According to AM05, Al₂InN₆Sc₃ [Amm2] has a calculated band gap of 0.65 eV.